{"formula": "cubic Ba2AuAs", "sg": "Fm-3m", "xc": "PET-OMAD-S (machine-learned potential)", "bulk modulus [GPa]": 39}
{"formula": "triclinic KCdSbBrCl5", "sg": "P1", "xc": "PBEsol", "bulk modulus [GPa]": 14}
{"formula": "tetragonal Ru2AlP", "sg": "P4/mmm", "xc": "PBEsol", "bulk modulus [GPa]": 249}
{"formula": "tetragonal ordered Mg0.25Hg0.25Zn0.5Te", "sg": "P-4m2", "xc": "SevenNet-l3i5 (machine-learned potential)", "bulk modulus [GPa]": 39}
{"formula": "MnSi2", "sg": "P6422", "xc": "optPBE-vdW", "bulk modulus [GPa]": 178}
{"formula": "tetragonal Rb2ZnGeTe4", "sg": "I-42m", "xc": "PET-OMAD-S (machine-learned potential)", "bulk modulus [GPa]": 20}
{"formula": "Ca2AuP", "sg": "Fm-3m", "xc": "SOGGA11", "bulk modulus [GPa]": 47}
{"formula": "rhombohedral SrGa3", "sg": "R-3m", "xc": "PBEsol", "bulk modulus [GPa]": 46}
{"formula": "orthorhombic HfRhPtPd", "sg": "Pmmm", "xc": "SevenNet-l3i5 (machine-learned potential)", "bulk modulus [GPa]": 207}
{"formula": "tetragonal Mo7Ir", "sg": "I4/mmm", "xc": "PBEsol", "bulk modulus [GPa]": 288}
{"formula": "tetragonal ordered Cs0.5Li0.5Br", "sg": "P4/mmm", "xc": "PBEsol", "bulk modulus [GPa]": 15}
{"formula": "Cd7Se5Te2", "sg": "R3m", "xc": "Stillinger-Weber (force field)", "bulk modulus [GPa]": 49}